Simulation summary

The reaction AsH2C(CH3)3(g) → AsHC(CH3)3* + H* (dissociative adsorption; AsHC(CH3)3 goes to the Ge atom and H to the Sn atom) at neighbouring atoms of two dimers in one row (bare Ge and bare Sn) on clean Ge(001)-2×1 (2.56 nm² cell) was studied in r²SCAN+rVV10, where its As-Ge distance at the transition state (a bond that the reaction forms) equals 2.47 Å, its H-Sn distance at the transition state (a bond that the reaction forms) equals 1.98 Å, its As-H distance at the transition state (a bond that the reaction breaks) equals 1.87 Å and its lower bound on the transition state's imaginary frequency equals 492 cm-1.